Relaxed structures from a DFT study of an adatom of Nb on free-standing monolayer 2H-WS2

They can include metastable forms and reference structures, such as a clean host or a free molecule. Learned potentials proposed many of the starting structures, and made any amorphous part.

A slab (NbS72W36, charge +1, net moment 4 μB), relaxed in HSE06:
109
Lattice="18.9535 0 0 -9.4768 16.4142 0 0 0 19" pbc="T T F"
S 3.164 1.823 7.147
S 6.319 1.824 7.134
S 9.481 1.824 7.129
S 12.644 1.825 7.141
S -1.581 4.549 7.149
S 1.581 4.558 7.137
S 4.742 4.557 7.129
S 7.902 4.557 7.124
S 11.061 4.556 7.129
S 14.218 4.552 7.141
S -3.16 7.292 7.131
S -0.003 7.291 7.129
S 3.159 7.295 7.121
S 6.321 7.293 7.12
S 9.481 7.292 7.124
S 12.637 7.291 7.129
S -4.742 10.032 7.131
S -1.584 10.033 7.126
S 1.577 10.033 7.121
S 4.738 10.031 7.121
S 7.901 10.029 7.128
S 11.057 10.03 7.134
S -3.17 12.773 7.137
S -0.004 12.77 7.127
S 3.161 12.771 7.129
S 6.32 12.767 7.137
S 9.48 12.762 7.146
S -1.582 15.505 7.132
S 1.582 15.505 7.131
S 4.747 15.509 7.15
S 0.001 1.809 7.194
S 15.8 1.821 7.163
S -6.33 12.773 7.152
S -7.918 15.514 7.202
S -4.75 15.51 7.152
S 7.911 15.509 7.194
W 3.17 0.026 8.724
W 6.323 0.003 8.697
W 9.477 0.001 8.689
W 12.631 0 8.698
W 15.784 0.003 8.731
W 4.747 2.742 8.699
W 7.902 2.738 8.688
W 11.057 2.736 8.692
W 14.214 2.737 8.711
W 17.366 2.744 8.73
W 1.603 2.751 8.71
W -3.161 5.476 8.698
W 0.002 5.475 8.698
W 3.165 5.478 8.686
W 6.323 5.473 8.682
W 9.479 5.47 8.684
W 12.636 5.47 8.692
W -4.739 8.206 8.688
W -1.581 8.209 8.686
W 1.58 8.209 8.681
W 4.74 8.206 8.678
W 7.899 8.202 8.682
W 11.057 8.202 8.687
W -3.161 10.944 8.689
W -0.002 10.944 8.682
W 3.158 10.941 8.681
W 6.315 10.934 8.686
W 9.476 10.932 8.699
W 12.635 10.937 8.697
W 7.897 13.649 8.71
W -4.744 13.682 8.707
W -1.581 13.68 8.689
W 1.577 13.679 8.686
W 4.737 13.675 8.698
W 11.039 13.655 8.723
W 18.942 0.007 8.764
S 9.477 1.824 10.248
S 4.748 4.573 10.247
S 7.9 4.562 10.243
S 11.054 4.561 10.248
S -3.159 7.304 10.249
S 0.003 7.306 10.245
S 3.162 7.303 10.24
S 6.318 7.295 10.239
S 9.476 7.291 10.243
S 12.635 7.294 10.248
S -4.735 10.026 10.25
S -1.578 10.033 10.244
S 1.578 10.032 10.239
S 4.733 10.024 10.24
S 7.891 10.016 10.247
S -0.001 12.764 10.244
S 3.151 12.759 10.246
S 1.572 15.498 10.25
S 3.18 1.848 10.276
S 6.331 1.83 10.253
S 12.625 1.824 10.259
S 15.783 1.831 10.285
S 0.022 1.92 10.32
S -1.584 4.587 10.266
S 1.594 4.587 10.257
S 14.21 4.569 10.259
S 11.058 10.016 10.253
S -6.311 12.747 10.265
S 6.302 12.74 10.257
S 9.466 12.736 10.275
S -3.155 12.764 10.252
S 7.827 15.435 10.32
S -7.856 15.477 10.301
S -4.718 15.506 10.265
S -1.574 15.502 10.25
S 4.712 15.493 10.266
Nb 18.928 0.016 11.88

A slab (NbS72W36, charge +1, net moment 2 μB), relaxed in HSE06:
109
Lattice="18.9535 0 0 -9.4768 16.4142 0 0 0 19" pbc="T T F"
S 3.169 1.826 7.137
S 6.32 1.824 7.146
S 9.479 1.824 7.146
S 1.581 4.563 7.145
S 4.742 4.558 7.141
S 7.9 4.558 7.141
S 11.059 4.558 7.146
S -3.161 7.295 7.148
S -0.002 7.293 7.145
S 3.159 7.298 7.137
S 6.32 7.294 7.138
S 9.479 7.293 7.14
S 12.637 7.293 7.146
S -4.739 10.031 7.146
S -1.582 10.032 7.145
S 1.577 10.032 7.141
S 4.736 10.03 7.137
S 7.9 10.028 7.141
S 11.057 10.029 7.145
S -0.002 12.769 7.146
S 3.16 12.77 7.146
S 6.315 12.764 7.144
S 9.479 12.755 7.135
S -1.58 15.503 7.147
S 1.579 15.504 7.149
S -0.003 1.831 7.162
S 12.638 1.825 7.154
S 15.793 1.825 7.16
S -1.584 4.559 7.156
S 14.215 4.556 7.154
S -6.317 12.767 7.152
S -3.164 12.77 7.151
S -7.902 15.505 7.162
S -4.739 15.502 7.153
S 4.738 15.506 7.157
S 7.891 15.502 7.162
W 3.161 0.023 8.709
W 6.32 0.002 8.706
W 9.475 0.001 8.706
W 12.631 0.001 8.712
W 15.784 0.007 8.724
W 18.949 0.003 8.698
W 1.608 2.735 8.702
W 4.742 2.737 8.707
W 7.899 2.737 8.703
W 11.055 2.737 8.708
W 14.213 2.737 8.719
W 17.362 2.743 8.723
W -3.162 5.475 8.711
W 0 5.472 8.708
W 3.165 5.477 8.698
W 6.321 5.472 8.698
W 9.477 5.471 8.701
W 12.634 5.472 8.707
W -4.74 8.208 8.705
W -1.58 8.208 8.704
W 1.581 8.208 8.699
W 4.74 8.207 8.696
W 7.899 8.204 8.698
W 11.056 8.204 8.702
W -3.16 10.943 8.706
W -0.001 10.943 8.703
W 3.159 10.942 8.699
W 6.316 10.935 8.697
W 9.477 10.939 8.706
W 12.635 10.94 8.705
W -4.743 13.681 8.712
W -1.58 13.68 8.707
W 1.578 13.679 8.705
W 4.739 13.679 8.709
W 7.914 13.654 8.701
W 11.036 13.664 8.707
S 3.168 1.829 10.274
S 6.324 1.826 10.264
S 9.475 1.825 10.264
S 12.627 1.825 10.272
S 15.788 1.828 10.283
S 0.018 1.858 10.271
S -1.583 4.577 10.272
S 1.593 4.569 10.257
S 4.743 4.566 10.259
S 7.898 4.562 10.26
S 11.053 4.562 10.265
S 14.21 4.566 10.271
S -3.16 7.302 10.265
S 0.003 7.3 10.261
S 3.162 7.299 10.257
S 6.319 7.295 10.256
S 9.475 7.294 10.26
S 12.634 7.296 10.264
S -4.739 10.03 10.264
S -1.579 10.032 10.263
S 1.58 10.031 10.258
S 4.737 10.026 10.257
S 7.894 10.023 10.258
S 11.057 10.024 10.263
S -6.323 12.759 10.265
S -3.16 12.767 10.265
S -0.001 12.765 10.263
S 3.157 12.762 10.262
S 6.318 12.75 10.257
S 9.477 12.755 10.274
S -7.902 15.502 10.3
S -4.735 15.51 10.266
S -1.579 15.503 10.265
S 1.573 15.5 10.266
S 4.723 15.497 10.273
S 7.88 15.469 10.275
Nb 18.95 0.001 11.865

A slab (NbS72W36, net moment 5 μB), relaxed in HSE06:
109
Lattice="18.9535 0 0 -9.4768 16.4142 0 0 0 19" pbc="T T F"
S 3.158 1.822 7.21
S 6.314 1.825 7.188
S 9.478 1.825 7.179
S 12.641 1.825 7.188
S 15.797 1.822 7.21
S -1.578 4.549 7.199
S 1.579 4.549 7.199
S 4.737 4.554 7.188
S 7.897 4.559 7.18
S 11.057 4.559 7.18
S 14.217 4.555 7.188
S -3.159 7.293 7.18
S 0 7.288 7.183
S 3.159 7.292 7.18
S 6.319 7.294 7.179
S 9.477 7.296 7.18
S 12.635 7.295 7.179
S -4.74 10.032 7.18
S -1.58 10.03 7.176
S 1.58 10.03 7.176
S 4.74 10.032 7.18
S 7.9 10.034 7.188
S 11.053 10.034 7.188
S -6.326 12.772 7.199
S -3.164 12.77 7.183
S 0 12.767 7.176
S 3.165 12.77 7.183
S 6.326 12.772 7.199
S 9.477 12.768 7.21
S -4.747 15.506 7.199
S -1.581 15.503 7.18
S 1.582 15.503 7.18
S 4.748 15.506 7.199
S 0.001 1.794 7.267
S -7.922 15.516 7.267
S 7.923 15.516 7.267
W 6.324 -0.001 8.746
W 9.478 0 8.736
W 12.631 -0.001 8.746
W 7.9 2.736 8.74
W 11.055 2.736 8.739
W -3.161 5.476 8.746
W 3.162 5.476 8.746
W 6.32 5.472 8.74
W 9.477 5.471 8.737
W 12.634 5.473 8.739
W -4.738 8.207 8.736
W -1.579 8.208 8.736
W 1.58 8.208 8.737
W 4.738 8.206 8.737
W 7.897 8.204 8.74
W 11.057 8.205 8.74
W -6.315 10.938 8.746
W -3.158 10.942 8.737
W 0 10.942 8.733
W 3.158 10.942 8.737
W 6.314 10.937 8.746
W -1.578 13.678 8.736
W 1.578 13.678 8.737
W 0 -0.001 8.849
W 3.178 0.009 8.777
W 15.777 0.009 8.777
W 1.598 2.746 8.777
W 4.744 2.738 8.756
W 14.211 2.739 8.756
W 17.357 2.746 8.777
W 0 5.473 8.753
W 9.476 10.936 8.757
W -4.736 13.677 8.753
W 4.737 13.677 8.754
W 7.897 13.657 8.777
W 11.057 13.657 8.777
S 3.179 1.834 10.333
S 6.331 1.825 10.305
S 9.478 1.823 10.296
S 12.625 1.825 10.304
S 15.776 1.834 10.333
S -1.589 4.585 10.317
S 1.589 4.585 10.317
S 4.746 4.568 10.305
S 7.9 4.561 10.296
S 11.054 4.561 10.296
S 14.209 4.569 10.305
S -3.16 7.303 10.297
S 0 7.304 10.299
S 3.16 7.302 10.298
S 6.317 7.295 10.297
S 9.477 7.292 10.296
S 12.637 7.295 10.296
S -4.732 10.026 10.297
S -1.577 10.032 10.293
S 1.577 10.032 10.293
S 4.732 10.025 10.298
S 7.892 10.019 10.305
S 11.061 10.02 10.305
S -6.3 12.744 10.317
S 6.3 12.744 10.318
S 9.477 12.744 10.333
S -3.15 12.762 10.299
S 0 12.764 10.293
S 3.15 12.761 10.299
S -4.71 15.497 10.317
S -1.571 15.499 10.297
S 1.573 15.499 10.298
S 4.711 15.497 10.317
S 0.001 1.939 10.412
S -7.797 15.444 10.412
S 7.797 15.444 10.413
Nb 0 0 11.824

A slab (NbS72W36, net moment 3 μB), relaxed in HSE06:
109
Lattice="18.9535 0 0 -9.4768 16.4142 0 0 0 19" pbc="T T F"
S 9.468 1.827 7.243
S 12.632 1.827 7.241
S 11.049 4.564 7.241
S 14.211 4.561 7.241
S -3.162 7.302 7.238
S 0.003 7.294 7.246
S 12.628 7.301 7.243
S -4.744 10.04 7.249
S -1.583 10.035 7.241
S 1.581 10.03 7.243
S -0.005 12.767 7.241
S 3.161 12.765 7.246
S -1.59 15.503 7.249
S 1.572 15.501 7.238
S 0.007 1.838 7.297
S 3.162 1.799 7.313
S 6.303 1.827 7.269
S 15.793 1.825 7.254
S 1.587 4.55 7.272
S -1.58 4.566 7.252
S 4.735 4.551 7.27
S 7.89 4.561 7.252
S 3.162 7.293 7.254
S 6.317 7.296 7.257
S 9.471 7.301 7.252
S 4.742 10.03 7.254
S 7.903 10.039 7.27
S 11.046 10.042 7.269
S -6.336 12.788 7.301
S -3.175 12.776 7.261
S 6.33 12.765 7.272
S 9.5 12.777 7.313
S -4.766 15.508 7.3
S 4.732 15.499 7.252
S 7.888 15.489 7.297
S -7.942 15.528 7.425
W 6.327 0 8.825
W 9.475 0.001 8.799
W 12.622 0.001 8.8
W 15.764 0.004 8.826
W 1.603 2.743 8.847
W 4.741 2.74 8.847
W 7.897 2.739 8.812
W 11.051 2.739 8.798
W 14.207 2.741 8.805
W 17.355 2.76 8.826
W -3.167 5.483 8.8
W -0.003 5.479 8.815
W 3.161 5.48 8.823
W 6.318 5.474 8.817
W 9.474 5.473 8.806
W 12.63 5.474 8.798
W -4.74 8.209 8.799
W -1.581 8.211 8.798
W 1.579 8.21 8.805
W 4.736 8.208 8.813
W 7.895 8.206 8.817
W 11.054 8.206 8.812
W -6.313 10.935 8.825
W -3.157 10.942 8.807
W -0.001 10.943 8.799
W 3.156 10.942 8.805
W 6.311 10.936 8.823
W 9.474 10.938 8.847
W -4.734 13.676 8.849
W -1.578 13.677 8.807
W 1.576 13.678 8.798
W 4.73 13.677 8.814
W 7.902 13.655 8.847
W 3.185 0.004 8.912
W 18.858 0.055 8.874
W 11.066 13.654 8.912
S 3.173 1.848 10.433
S 6.337 1.827 10.385
S 9.481 1.823 10.36
S 12.624 1.827 10.357
S 15.772 1.837 10.376
S -0.02 1.923 10.426
S -1.598 4.592 10.37
S 1.58 4.588 10.384
S 4.744 4.577 10.387
S 7.902 4.562 10.37
S 11.055 4.56 10.358
S 14.206 4.568 10.357
S -3.162 7.303 10.357
S -0.004 7.307 10.364
S 3.155 7.307 10.373
S 6.315 7.297 10.374
S 9.477 7.29 10.37
S 12.638 7.292 10.36
S -4.727 10.018 10.368
S -1.576 10.03 10.359
S 1.574 10.034 10.361
S 4.726 10.028 10.373
S 7.885 10.018 10.387
S 11.063 10.013 10.385
S -6.28 12.713 10.417
S 9.462 12.743 10.433
S -3.139 12.755 10.378
S 0.003 12.764 10.359
S 3.147 12.764 10.364
S 6.293 12.752 10.384
S -4.673 15.497 10.417
S -1.563 15.498 10.368
S 1.571 15.501 10.357
S 4.7 15.502 10.37
S 7.801 15.47 10.426
S -7.572 15.315 10.729
Nb -9.373 16.354 11.762

A slab (NbS72W36, charge -1, net moment 4 μB), relaxed in r2SCAN+rVV10:
109
Lattice="19.0199 0 0 -9.5099 16.4717 0 0 0 19" pbc="T T F"
S 3.175 1.826 7.238
S 6.345 1.827 7.231
S 9.517 1.827 7.241
S 1.593 4.578 7.237
S 4.762 4.577 7.231
S 7.936 4.577 7.237
S 0 7.324 7.237
S 3.176 7.323 7.231
S 6.35 7.325 7.235
S 9.52 7.321 7.248
S -4.758 10.06 7.248
S -1.589 10.061 7.239
S 1.586 10.07 7.23
S 4.763 10.073 7.237
S 7.931 10.073 7.247
S -6.345 12.81 7.248
S -3.174 12.807 7.238
S -0.001 12.812 7.234
S 3.172 12.817 7.241
S -4.759 15.553 7.239
S -1.584 15.553 7.235
S -0.001 1.831 7.285
S 12.702 1.829 7.287
S 14.269 4.547 7.301
S -1.585 4.57 7.285
S 11.112 4.574 7.261
S -3.175 7.301 7.263
S 12.687 7.306 7.265
S 11.096 10.065 7.252
S 6.349 12.825 7.26
S 9.502 12.823 7.265
S -7.941 15.56 7.263
S 1.593 15.56 7.251
S 4.766 15.575 7.287
S 7.904 15.573 7.301
S 15.874 1.843 7.376
W 3.176 0 8.809
W 4.766 2.745 8.795
W 7.925 2.743 8.797
W 11.084 2.741 8.819
W 1.614 2.755 8.807
W 0.023 5.507 8.807
W 3.181 5.495 8.797
W 6.347 5.492 8.795
W 9.513 5.49 8.81
W 12.682 5.485 8.842
W 15.844 5.484 8.84
W -4.753 8.239 8.82
W -1.581 8.237 8.809
W 1.591 8.243 8.794
W 4.761 8.239 8.795
W 7.93 8.237 8.804
W 11.098 8.235 8.816
W -6.337 10.981 8.812
W -3.17 10.98 8.804
W -0.001 10.981 8.796
W 3.169 10.98 8.796
W 6.342 10.982 8.809
W 9.512 10.982 8.816
W -7.919 13.725 8.82
W -4.754 13.724 8.804
W -1.587 13.723 8.798
W 1.579 13.723 8.803
W 4.747 13.718 8.819
W 7.923 13.73 8.842
W -3.169 16.468 8.796
W -0.005 16.466 8.804
W 3.159 16.464 8.842
W 9.505 16.469 8.84
W 14.248 2.735 8.898
W -1.536 2.77 8.856
W 6.323 16.461 8.898
S 3.196 1.832 10.368
S 6.344 1.827 10.359
S 9.492 1.823 10.369
S 12.619 1.819 10.413
S 1.607 4.587 10.37
S 4.765 4.578 10.357
S 7.922 4.573 10.362
S 11.082 4.573 10.386
S 14.263 4.587 10.432
S -3.165 7.335 10.383
S 0.016 7.339 10.367
S 3.178 7.326 10.356
S 6.341 7.32 10.359
S 9.508 7.32 10.372
S 12.68 7.328 10.387
S -4.75 10.073 10.376
S -1.581 10.07 10.364
S 1.586 10.068 10.358
S 4.753 10.063 10.362
S 7.925 10.063 10.371
S 11.098 10.066 10.377
S -6.33 12.809 10.376
S -3.167 12.811 10.364
S -0.006 12.806 10.361
S 3.156 12.798 10.369
S 6.333 12.8 10.386
S 9.518 12.806 10.387
S 1.562 15.542 10.379
S 4.716 15.508 10.412
S 7.936 15.548 10.431
S -7.908 15.551 10.383
S -4.748 15.555 10.365
S -1.591 15.551 10.362
S 0.085 1.817 10.453
S -1.553 4.651 10.452
S 15.539 1.649 10.729
Nb 17.314 2.672 11.77

A slab (NbS72W36, charge -1, net moment 6 μB), relaxed in r2SCAN+rVV10:
109
Lattice="19.0199 0 0 -9.5099 16.4717 0 0 0 19" pbc="T T F"
S 9.512 1.83 7.144
S 7.924 4.574 7.144
S 11.097 4.574 7.144
S -3.169 7.318 7.147
S 3.168 7.316 7.147
S 6.339 7.319 7.145
S 9.51 7.321 7.145
S 12.68 7.321 7.145
S -4.758 10.069 7.147
S -1.586 10.066 7.144
S 1.586 10.065 7.144
S 4.757 10.068 7.148
S 0 12.812 7.144
S -1.588 15.557 7.147
S 1.59 15.557 7.147
S 0 1.799 7.225
S 3.164 1.825 7.178
S 6.335 1.83 7.152
S 12.688 1.83 7.153
S 15.857 1.826 7.179
S -1.583 4.563 7.167
S 1.582 4.563 7.165
S 4.751 4.569 7.152
S 14.269 4.57 7.153
S 0 7.313 7.151
S 7.927 10.07 7.153
S 11.091 10.07 7.153
S -6.35 12.818 7.166
S -3.177 12.815 7.151
S 3.177 12.815 7.151
S 6.349 12.818 7.167
S 9.509 12.817 7.179
S -7.951 15.57 7.225
S -4.766 15.56 7.166
S 4.768 15.561 7.166
S 7.951 15.57 7.226
W 3.18 -0.001 8.748
W 6.344 0.001 8.716
W 12.677 0.001 8.717
W 15.841 0 8.749
W 4.762 2.747 8.722
W 7.926 2.744 8.708
W 11.096 2.745 8.708
W 14.26 2.749 8.723
W -1.59 2.753 8.75
W 1.59 2.753 8.748
W -3.172 5.494 8.717
W 0 5.491 8.725
W 3.172 5.492 8.716
W 6.34 5.489 8.708
W 9.51 5.489 8.705
W 12.681 5.49 8.709
W -4.753 8.237 8.707
W -1.585 8.237 8.708
W 1.585 8.237 8.708
W 4.753 8.236 8.707
W 7.924 8.234 8.708
W 11.095 8.235 8.709
W -3.169 10.98 8.708
W 0 10.981 8.705
W 3.169 10.98 8.708
W 6.338 10.976 8.717
W 9.509 10.972 8.723
W 12.68 10.977 8.717
W -4.755 13.726 8.725
W -1.584 13.726 8.708
W 1.584 13.726 8.708
W 4.755 13.726 8.725
W 7.92 13.716 8.75
W 11.099 13.716 8.749
W 0.001 16.47 8.706
W 0 -0.001 8.809
S 3.184 1.837 10.306
S 6.35 1.833 10.278
S 9.511 1.83 10.269
S 12.672 1.833 10.279
S 15.837 1.837 10.308
S -1.593 4.6 10.296
S 1.593 4.599 10.295
S 4.762 4.58 10.278
S 7.927 4.576 10.267
S 11.093 4.576 10.268
S 14.258 4.582 10.279
S -3.171 7.328 10.273
S 0 7.329 10.275
S 3.17 7.326 10.272
S 6.339 7.319 10.269
S 9.51 7.317 10.268
S 12.68 7.321 10.27
S -4.75 10.062 10.273
S -1.583 10.068 10.269
S 1.583 10.067 10.269
S 4.749 10.061 10.273
S 7.922 10.055 10.279
S 11.096 10.055 10.279
S -6.323 12.791 10.295
S -3.163 12.808 10.274
S 0 12.809 10.269
S 3.163 12.807 10.275
S 6.322 12.79 10.296
S 9.51 12.793 10.308
S -4.729 15.551 10.295
S -1.578 15.554 10.272
S 1.58 15.554 10.273
S 4.73 15.552 10.296
S 0.001 1.929 10.404
S -7.84 15.506 10.403
S 7.839 15.506 10.404
Nb 0 0 11.856

A slab (NbS72W36, charge -1, net moment 2 μB), relaxed in r2SCAN+rVV10:
109
Lattice="19.0199 0 0 -9.5099 16.4717 0 0 0 19" pbc="T T F"
S 6.34 1.828 7.235
S 9.513 1.831 7.238
S 4.752 4.574 7.241
S 7.927 4.575 7.236
S 3.17 7.313 7.238
S 6.342 7.32 7.232
S 9.514 7.32 7.239
S -4.754 10.059 7.241
S -1.588 10.052 7.241
S 1.582 10.063 7.229
S 4.757 10.066 7.228
S 7.928 10.068 7.234
S 11.096 10.066 7.239
S -6.34 12.811 7.238
S -3.171 12.807 7.234
S -0.002 12.809 7.229
S 3.17 12.813 7.229
S 6.347 12.819 7.241
S 9.508 12.819 7.246
S -4.759 15.557 7.24
S -1.584 15.555 7.232
S 1.591 15.562 7.238
S -0.023 1.848 7.323
S 3.162 1.832 7.256
S 12.697 1.84 7.266
S 15.877 1.857 7.346
S 1.585 4.577 7.257
S 11.101 4.578 7.253
S 14.261 4.578 7.28
S -3.169 7.292 7.271
S -0.008 7.303 7.255
S 12.682 7.313 7.255
S -7.935 15.566 7.261
S 4.763 15.57 7.256
S 7.923 15.564 7.264
S -1.593 4.518 7.365
W 4.764 2.742 8.804
W 7.925 2.744 8.798
W 11.087 2.743 8.811
W 1.603 2.771 8.828
W 0.038 5.492 8.838
W 3.175 5.49 8.813
W 6.343 5.491 8.797
W 9.506 5.492 8.804
W 12.673 5.492 8.832
W -4.756 8.24 8.814
W -1.583 8.231 8.821
W 1.588 8.24 8.798
W 4.758 8.238 8.793
W 7.925 8.236 8.796
W 11.092 8.239 8.806
W -6.339 10.981 8.801
W -3.169 10.98 8.8
W -0.002 10.981 8.794
W 3.17 10.98 8.788
W 6.34 10.98 8.795
W 9.51 10.98 8.801
W -7.918 13.721 8.808
W -4.751 13.724 8.799
W -1.584 13.724 8.794
W 1.582 13.725 8.793
W 4.75 13.72 8.799
W 7.926 13.728 8.818
W 6.346 16.449 8.843
W -6.334 16.469 8.815
W -3.168 16.468 8.798
W -0.002 16.469 8.797
W 3.167 16.469 8.818
W 9.499 16.459 8.838
W 17.451 2.707 8.944
W 14.246 2.78 8.851
W 15.809 5.482 8.856
S 3.194 1.829 10.376
S 6.347 1.825 10.363
S 9.5 1.824 10.365
S 12.648 1.826 10.387
S 1.611 4.584 10.407
S 4.767 4.576 10.366
S 7.922 4.574 10.362
S 11.076 4.575 10.378
S 14.236 4.589 10.432
S -3.181 7.343 10.391
S 0.021 7.345 10.378
S 3.179 7.33 10.362
S 6.341 7.323 10.357
S 9.504 7.323 10.364
S 12.67 7.334 10.379
S -4.754 10.074 10.368
S -1.582 10.073 10.365
S 1.587 10.072 10.355
S 4.753 10.067 10.354
S 7.923 10.065 10.359
S 11.094 10.069 10.365
S -6.332 12.807 10.366
S -3.166 12.811 10.36
S -0.001 12.809 10.356
S 3.163 12.804 10.356
S 6.334 12.802 10.365
S 9.514 12.804 10.37
S -7.911 15.54 10.379
S 1.575 15.548 10.364
S 4.736 15.525 10.378
S 7.927 15.538 10.411
S -4.745 15.551 10.366
S -1.584 15.551 10.359
S 0.096 1.786 10.509
S 15.685 1.718 10.574
S -1.556 4.767 10.597
Nb 17.395 2.756 11.772

A slab (NbS72W36, charge -1, net moment 6 μB), relaxed in HSE06:
109
Lattice="18.9535 0 0 -9.4768 16.4142 0 0 0 19" pbc="T T F"
S 9.477 1.823 7.148
S 7.896 4.559 7.148
S 11.058 4.559 7.148
S 6.318 7.295 7.148
S 9.477 7.296 7.148
S 12.636 7.295 7.148
S -1.58 10.03 7.147
S 1.58 10.03 7.147
S 0 12.767 7.147
S 0 1.794 7.224
S 3.153 1.82 7.181
S 6.312 1.824 7.155
S 12.642 1.824 7.155
S 15.801 1.82 7.181
S -1.578 4.547 7.168
S 1.578 4.547 7.168
S 4.736 4.554 7.155
S 14.218 4.554 7.155
S -3.158 7.292 7.15
S 0 7.288 7.154
S 3.158 7.292 7.15
S -4.74 10.033 7.15
S 4.741 10.033 7.15
S 7.9 10.035 7.155
S 11.053 10.036 7.155
S -6.328 12.774 7.168
S -3.165 12.77 7.153
S 3.165 12.77 7.153
S 6.328 12.774 7.168
S 9.477 12.774 7.181
S -7.923 15.517 7.224
S -4.75 15.507 7.168
S -1.582 15.503 7.15
S 1.583 15.503 7.15
S 4.75 15.507 7.168
S 7.924 15.517 7.224
W 3.168 0 8.746
W 6.322 0 8.714
W 12.632 0 8.715
W 15.786 0 8.746
W -1.584 2.743 8.746
W 1.584 2.743 8.746
W 4.745 2.739 8.72
W 7.898 2.735 8.707
W 11.056 2.735 8.707
W 14.209 2.739 8.72
W -3.161 5.474 8.715
W 0 5.471 8.722
W 3.162 5.474 8.715
W 6.318 5.472 8.707
W 9.477 5.471 8.704
W 12.636 5.472 8.707
W -4.737 8.208 8.706
W -1.579 8.208 8.707
W 1.58 8.208 8.707
W 4.737 8.208 8.706
W 7.897 8.206 8.707
W 11.057 8.206 8.707
W -6.316 10.939 8.715
W -3.158 10.942 8.707
W 0 10.943 8.704
W 3.158 10.942 8.707
W 6.316 10.939 8.715
W 9.477 10.935 8.72
W -7.893 13.67 8.746
W -4.738 13.678 8.722
W -1.578 13.678 8.707
W 1.579 13.678 8.707
W 4.738 13.678 8.722
W 7.893 13.67 8.746
W 0 16.413 8.706
W 0 0 8.801
S 3.173 1.832 10.299
S 6.327 1.826 10.272
S 9.477 1.823 10.264
S 12.627 1.826 10.272
S 15.78 1.832 10.3
S -1.587 4.583 10.288
S 1.587 4.583 10.288
S 4.745 4.566 10.272
S 7.899 4.56 10.263
S 11.054 4.56 10.263
S 14.209 4.566 10.272
S -3.159 7.301 10.267
S 0 7.302 10.269
S 3.16 7.301 10.267
S 6.318 7.295 10.264
S 9.477 7.293 10.263
S 12.636 7.295 10.264
S -4.733 10.027 10.267
S -1.578 10.032 10.263
S 1.578 10.032 10.263
S 4.733 10.027 10.267
S 7.895 10.022 10.272
S 11.058 10.022 10.273
S -6.301 12.748 10.288
S 6.301 12.748 10.288
S 9.477 12.75 10.299
S -3.152 12.763 10.268
S 0 12.764 10.263
S 3.153 12.763 10.268
S -4.714 15.497 10.288
S -1.574 15.5 10.267
S 1.574 15.5 10.267
S 4.714 15.497 10.288
S 0 1.923 10.402
S -7.811 15.452 10.402
S 7.811 15.452 10.402
Nb 0 0 11.853

A slab (NbS72W36, charge -1, net moment 2 μB), relaxed in HSE06:
109
Lattice="18.9535 0 0 -9.4768 16.4142 0 0 0 19" pbc="T T F"
S 3.166 1.838 7.346
S 6.319 1.829 7.323
S 9.473 1.829 7.322
S 12.627 1.838 7.345
S 4.731 4.566 7.343
S 7.896 4.564 7.326
S 11.061 4.566 7.341
S 3.154 7.285 7.342
S 6.315 7.295 7.322
S 9.477 7.295 7.322
S 12.638 7.286 7.341
S -4.732 10.017 7.318
S -1.58 10.003 7.335
S 1.571 10.016 7.318
S 4.737 10.029 7.312
S 7.896 10.033 7.311
S 11.056 10.029 7.312
S -6.308 12.76 7.304
S -3.156 12.758 7.308
S -0.005 12.757 7.308
S 3.147 12.759 7.304
S 6.321 12.779 7.312
S 9.472 12.779 7.313
S -7.878 15.498 7.32
S -4.733 15.505 7.314
S -1.581 15.501 7.31
S 1.572 15.505 7.313
S 4.718 15.498 7.319
S 7.897 15.53 7.344
S 0.069 1.827 7.36
S 15.725 1.827 7.36
S 1.563 4.577 7.401
S 14.23 4.577 7.399
S -3.148 7.254 7.383
S -0.013 7.253 7.384
S -1.58 4.416 7.601
W 0.061 0.001 8.908
W 15.732 0.001 8.908
W 4.756 2.736 8.896
W 7.896 2.737 8.882
W 11.037 2.736 8.895
W 1.627 2.756 8.933
W 14.165 2.757 8.932
W 3.173 5.479 8.923
W 6.322 5.476 8.887
W 9.471 5.476 8.887
W 12.619 5.479 8.922
W -4.742 8.216 8.898
W -1.581 8.207 8.928
W 1.581 8.215 8.899
W 4.742 8.214 8.881
W 7.896 8.212 8.874
W 11.051 8.214 8.881
W -6.314 10.942 8.866
W -3.159 10.943 8.876
W -0.002 10.942 8.876
W 3.153 10.941 8.867
W 6.317 10.95 8.866
W 9.476 10.95 8.866
W -7.883 13.665 8.867
W -4.731 13.674 8.865
W -1.58 13.674 8.866
W 1.57 13.674 8.865
W 4.722 13.665 8.867
W 7.896 13.686 8.878
W -6.301 16.404 8.887
W -3.153 16.412 8.873
W -0.008 16.411 8.873
W 3.14 16.404 8.886
W 17.374 2.421 8.953
W 0.035 5.493 9.002
W 15.757 5.493 9.001
S 6.333 1.814 10.443
S 9.461 1.814 10.442
S 7.897 4.561 10.442
S 6.323 7.306 10.438
S 9.47 7.306 10.437
S -4.744 10.049 10.438
S 1.583 10.049 10.438
S 4.74 10.044 10.427
S 7.896 10.041 10.424
S 11.053 10.043 10.427
S -1.581 10.054 10.449
S -6.306 12.758 10.425
S -3.157 12.768 10.427
S -0.004 12.768 10.427
S 3.145 12.758 10.425
S 6.313 12.769 10.425
S 9.479 12.768 10.425
S -7.857 15.459 10.447
S -4.721 15.489 10.433
S -1.58 15.493 10.429
S 1.561 15.49 10.433
S 4.696 15.46 10.446
S 7.896 15.506 10.44
S 3.21 1.806 10.465
S 12.583 1.806 10.464
S 1.624 4.569 10.516
S 4.764 4.561 10.461
S 11.029 4.561 10.459
S 14.168 4.569 10.515
S 3.176 7.32 10.458
S 12.617 7.319 10.457
S -3.194 7.36 10.498
S 0.032 7.359 10.499
S 0.175 1.73 10.583
S 15.619 1.732 10.582
S -1.582 4.952 10.835
Nb -1.579 2.825 11.696
